At the DFT-PBEsol level, YScTaNbO8 (space group P2) (remark: doubtful: the cell and its end members may not have kept one structure) shows an YScTa2O8–YScNb2O8 mixing energy (P2 endmembers as reference) of 1.437 meV atom⁻¹.